{"formula": "monoclinic As2Se3", "case": "N at an interstitial site (N_i)", "xc": "a hydrogen-like model (on r2SCAN+rVV10's band mass)", "remark": "a hydrogen-like estimate", "E_A − E_VBM of the defect (DD-RSH-CAM) [eV]": 0.08}
{"formula": "alpha-P4S5", "case": "H at an interstitial site (H_i)", "xc": "the study of a defect in DD-RSH-CAM (with r2SCAN+rVV10's lattice and size correction)", "E_A − E_VBM of the defect (DD-RSH-CAM) [eV]": 2.10, "min(E_T − E_V, E_C − E_T) for the deepest defect level in DD-RSH-CAM [eV]": 1.87, "depth of the hydrogen interstitial donor level below the conduction band edge, from DD-RSH-CAM [eV]": 1.87, "H⁺ interstitial formation energy for E_F at the top of the valence band (DD-RSH-CAM, chemical potential set by H2 gas) [eV]": -0.49}
{"formula": "N4O3Si3Y2", "sg": "P-421m, No. 113", "case": "H at an interstitial site (H_i)", "xc": "the study of a defect in DD-RSH-CAM (with r2SCAN+rVV10's lattice and size correction)", "E_A − E_VBM of the defect (DD-RSH-CAM) [eV]": 3.33, "min(E_T − E_V, E_C − E_T) for the deepest defect level in DD-RSH-CAM [eV]": 1.70, "depth of the hydrogen interstitial donor level below the conduction band edge, from DD-RSH-CAM [eV]": 1.70, "H⁺ interstitial formation energy for E_F at the top of the valence band (DD-RSH-CAM, chemical potential set by H2 gas) [eV]": -1.86}
{"formula": "BeCd3Te4", "sg": "P-43m, No. 215", "case": "H at an interstitial site (H_i)", "xc": "the study of a defect in DD-RSH-CAM (with r2SCAN+rVV10's lattice and size correction)", "E_A − E_VBM of the defect (DD-RSH-CAM) [eV]": 1.14, "min(E_T − E_V, E_C − E_T) for the deepest defect level in DD-RSH-CAM [eV]": 1.14, "depth of the hydrogen interstitial donor level below the conduction band edge, from DD-RSH-CAM [eV]": 1.26, "H⁺ interstitial formation energy for E_F at the top of the valence band (DD-RSH-CAM, chemical potential set by H2 gas) [eV]": 0.93}
{"formula": "InGa3As4", "sg": "P-43m", "case": "As vacancy", "xc": "the study of a defect in DD-RSH-CAM (with r2SCAN+rVV10's lattice and size correction)", "E_A − E_VBM of the defect (DD-RSH-CAM) [eV]": 0.86, "distance of the deepest anion-vacancy transition level from the closest band edge in DD-RSH-CAM [eV]": 0.28, "DD-RSH-CAM donor ionization energy [eV]": 0.28}
{"formula": "Cs2HgO2", "sg": "I4/mmm, No. 139", "case": "H at an interstitial site (H_i)", "xc": "the study of a defect in DD-RSH-CAM (on r2SCAN's structures)", "E_A − E_VBM of the defect (DD-RSH-CAM) [eV]": 3.84, "min(E_T − E_V, E_C − E_T) for the deepest defect level in DD-RSH-CAM [eV]": 1.69, "depth of the hydrogen interstitial donor level below the conduction band edge, from DD-RSH-CAM [eV]": 1.69}
{"formula": "BiBr2F", "sg": "Immm", "case": "interstitial H", "xc": "the study of a defect in DD-RSH-CAM (with r2SCAN+rVV10's lattice and size correction)", "E_A − E_VBM of the defect (DD-RSH-CAM) [eV]": 3.08, "min(E_T − E_V, E_C − E_T) for the deepest defect level in DD-RSH-CAM [eV]": 1.21, "depth of the hydrogen interstitial donor level below the conduction band edge, from DD-RSH-CAM [eV]": 1.21, "H⁺ interstitial formation energy for E_F at the top of the valence band (DD-RSH-CAM, chemical potential set by H2 gas) [eV]": -1.57}
{"formula": "AcNbO4", "sg": "I41/a", "case": "O vacancy", "xc": "the study of a defect in DD-RSH-CAM (with r2SCAN's lattice and size correction)", "E_A − E_VBM of the defect (DD-RSH-CAM) [eV]": 6.15, "min(E_T − E_V, E_C − E_T) for the deepest defect level in DD-RSH-CAM [eV]": 3.80, "DD-RSH-CAM donor ionisation energy E_CBM − E_D of the anion vacancy [eV]": 2.84}
{"formula": "cinnabar HgTe", "case": "Te vacancy (V_Te)", "xc": "the study of a defect in DD-RSH-CAM (with r2SCAN+rVV10's lattice and size correction)", "E_A − E_VBM of the defect (DD-RSH-CAM) [eV]": 0.79, "distance of the deepest anion-vacancy transition level from the closest band edge in DD-RSH-CAM [eV]": 0.28, "DD-RSH-CAM donor ionization energy [eV]": 0.57}
{"formula": "Ba3O7Sr4", "sg": "Immm, No. 71", "case": "Sr vacancy (V_Sr)", "xc": "the study of a defect in DD-RSH-CAM (with r2SCAN's lattice and size correction)", "E_A − E_VBM of the defect (DD-RSH-CAM) [eV]": 1.41, "min(E_T − E_V, E_C − E_T) for the deepest defect level in DD-RSH-CAM [eV]": 1.70}